Simulation summary

antiparallel heterobilayer of CdCl2 on HfSe2 undergoing interlayer sliding from AbC AcB to AbC BaC, stacking listed bottom to top, anions in uppercase, layers strained to a common in-plane lattice constant
functional: DFT-LDA
remark: not checked against measurements
lattice parameter a: 3.698 angstrom
change in the electrostatic potential discontinuity, top-side minus bottom-side vacuum: -52.0 mV
2D switchable OOP polarization (half the absolute change in dipole moment per area): 0.230 pC/m
interlayer sliding barrier, starting from the AbC AcB stacking: 18.02 meV per unit cell
sliding energy barrier per unit area, starting from AbC AcB stacking: 1.521 meV Å⁻²
interlayer sliding barrier, starting from the AbC BaC stacking: 6.30 meV per unit cell

gas-phase formation of SiH4 and AlH2Br from SiH3Br and AlH3 via ligand exchange
functional: PBE0-D3(BJ)//ωB97X-D3(BJ)
remark: not checked against measurements
enthalpy change of the reaction at 298 K: -77.7 kJ mol⁻¹

Si(111), with one H on each top Si atom, then modified (added H: 1.7 per nm²), recoil ejection of H from the surface, kick along the outward normal to the H atom, which has 1 H-Si bond to the surface and is outermost, 1.15 nm² cell at 0 K
functional: r2SCAN meta-GGA
remark: Bader's method divides the host's own bonds unreliably
mean Bader charge ⟨q_Si⟩ of its bonding partners before the recoil: 0.61 e

amorphous Ga-Zn-O with Ga:Zn = 2:1, O atom (bonded to 2 Ga and 1 Zn; 3.14 Å from the defect) at an O vacancy holding one H (charge -1; as H on metal; the missing O was bonded to 2 Ga and 1 Zn; nearest metals Ga at 1.6 Å, Zn at 1.8 Å, Ga at 3.1 Å, Zn at 3.4 Å and Ga at 3.5 Å)
functional: r2SCAN meta-GGA
remark: such values missed their lab check; a learned potential made the glass; metals trap two of the electrons
NQCC C_Q for ¹⁷O: 4.68 MHz
quadrupolar asymmetry parameter ηQ: 0.65

monoclinic HfO2 [P21/c], Sn on Hf's site next to W on Hf's site, in its lowest form at each charge
functional: DD-r2SCAN
remark: its two charges lie on unlike sites or axes; not checked against measurements
E(+2/+1) - E_VBM: 3.27 eV
dε(+2/+1)/dP, referenced to the VBM: 3 meV/GPa
pressure coefficient of the depth of the (+2/+1) charge transition level below the conduction band edge: 5 meV/GPa

(001)-oriented polar orthorhombic ZrO2 (space group Pca2_1) between short-circuited titanium-terminated TiN(111) electrodes, 8 cation planes thick, rock-salt TiN strained to fit the film, abrupt single-domain model, polarization counted from cubic fluorite, with 1/2 O removed and 1/2 F added for each outermost cation at its top interface, polarized toward the top interface
functional: RPBE on r2SCAN+rVV10 geometries
remark: not checked against measurements; includes any change in the interface's reconstruction
energy change from the stoichiometric interface (relative to O2 and F2 at 0 K, uncorrected): 0.30 eV per O replaced

aniline adsorbed on GaAs(100)-(2×2), ending in As-S pairs, coverage 0.78 per nm², intact
functional: r2SCAN+rVV10
sum of the net atomic Bader charges over the adsorbate: 0.03 e
VL shift upon adsorption: -0.40 eV

SiCl3I on the Co/Si-terminated (110) surface of CoSi2
functional: r2SCAN+rVV10//rev-vdW-DF2
remark: the same calculation in rev-vdW-DF2 missed its lab check
adsorption energy E_ads (negative = bound): -0.81 eV
ΔE_form (ref. HCl(g), SiH4(g), HI(g), H2(g)): -3.95 eV

intermediate in the gas-phase ligand-exchange reaction Co(CH2CHCH2)(CO)3 + AlH(CH3)2 → CoH(CO)3 + Al(CH2CHCH2)(CH3)2, 2S+1 = 1, bonds present: old and new, off-path structure
functional: ωB97X-V
Co···Al separation in the additional bonding contact between the reactants: 2.54 angstrom
order of the additional cobalt-aluminum bond between the two reacting species from Mayer analysis: 0.43
sum of Hirshfeld atomic charges Σq over the fragment from reactant 1: 0.07 e

B1 MgO, B_{Mg}-Sc_{Mg} associate, in the q = 0 charge state
functional: r2SCAN meta-GGA
QTAIM charge of a single O atom 2.6 Å away from the defect centre: -1.68 e
QTAIM charge of a single O atom 2.9 Å away from the defect centre: -1.64 e
QTAIM charge of a single O atom 3.0 Å away from the defect centre: -1.61 e
QTAIM charge of a single Mg atom 3.1 Å away from the defect centre: 1.67 e
QTAIM charge of a single O atom 3.3 Å away from the defect centre: -1.62 e
QTAIM charge of a single Mg atom 3.5 Å away from the defect centre: 1.65 e

zircon-type HfSiO4, Co_{Hf}, charge 0, spin 5/2, about Cs symmetry, nucleus: Si with 4 O at 1.58 to 1.66 Å, 3.3 Å from the atom with the most spin
functional: r2SCAN on HSE06 geometries
integrated spin magnetization in the atom's Voronoi volume: -0.011 electrons

breaking of the Si-N bond of Si(SiH3)3-NHSiH3 by H3PO4 in water (silicon-rich nitride cluster model), with 3 extra water molecules treated explicitly, 1 mol L⁻¹ etchant, direct pathway involving no adduct
functional: r2SCAN-D4/SMD//B3LYP-D4
remark: this method missed its lab check; rough, as its top isn't a saddle; ωB97M-V's Si-N barriers are far below those from measured etch rates
activation free energy at 25 °C (largest rise from the reactants or any earlier minimum): 65.2 kJ mol⁻¹
lg(k/s⁻¹) per bond from Eyring theory at 25 °C and c(etchant) = 1 mol/L: 1.4

hydroxylated (-111) surface of monoclinic ZrO2 with 4.5 bridging OH groups per nm², surface Zr atom (bonded to 6 O, and to O of the adsorbate; 1.6 Å below the adsorbate-free surface's top heavy atom) beside intact adsorbed CF3COOH, areal coverage of 0.75 per square nanometer
functional: r2SCAN ΔSCF on r2SCAN+rVV10 geometries
remark: its lab check passed, but had no case like this; at best metastable, as a reacted form is lower; a bond of the surface opens; less sure for a transition metal in a compound
Zr 3d5/2 binding energy shift relative to the substrate peak: 0.21 eV
ΔBE_initial(Zr 3d5/2) vs. substrate peak: 0.13 eV
final-state (screening) contribution to the Zr 3d5/2 binding energy shift from the substrate line: 0.08 eV

quartz (SiO2) [P3_221], P_{Si}-S_{O} associate, charge 0, spin 1/2, about C1 symmetry, nucleus: P with 3 O at 1.59 to 1.63 Å and 1 S at 2.23 Å, part of the defect and with the most spin
functional: DD-PBE0 on HSE06 geometries
remark: this charge is never the stable one; the isotropic part lacks core polarization
isotropic component of the phosphorus-31 hyperfine tensor: 2800 MHz
axial hyperfine parameter b of phosphorus-31 (with A∥ = a + 2b): 120 MHz

rutile SnO2 [P4_2/mnm], Ag_{Sn}, charge 0, spin 1/2, about C2h symmetry, nucleus: O with 1 Ag at 2.02 Å and 2 Sn at 2.08 Å, 2.02 Å from the atom with the most spin, mean of 2 alike
functional: r2SCAN on HSE06 geometries
¹⁷O NQCC: 8.97 MHz
integrated spin magnetization in the atom's Voronoi volume: 0.030 electrons

zinc-blende SiGe [F-43m], Ga on Si's site next to interstitial H, an ordered alloy, charge -1, spin 1/2, about Cs symmetry, nucleus: Si with 4 Ge at 2.38 to 2.40 Å, 8.23 Å from the atom with the most spin
functional: r2SCAN on HSE06 geometries
remark: this charge is never the stable one; probably depends on the cell's size; the isotropic part lacks core polarization
isotropic HFCC of ²⁹Si: -19.2 MHz
anisotropic part b of the silicon-29 hyperfine interaction (where A∥ = a + 2b): -0.93 MHz